monoclinic HfO2, Va_O–In_Hf pair, on the O site with 3 Hf neighbours at a mean 2.08 Å, net spin 0 μB at charge +1 and 1 μB at charge 0; hybrid DFT (HSE06) (remark: one charge is never the lowest (negative U)); ΔQ in the one-dimensional configuration coordinate diagram (+1/0) 4.46 amu^½ Å; largest atomic displacement between the +1 and 0 charge states 0.32 Å
beta-N4Si3, Pb_Si, net spin 1 μB at charge -1 and 0 μB at charge -2; HISS (remark: one charge is never the lowest (negative U); it has rearranged away from the named sites); ΔQ in the one-dimensional configuration coordinate diagram (-1/-2) 26.20 amu^½ Å; largest atomic displacement between the -1 and -2 charge states 1.75 Å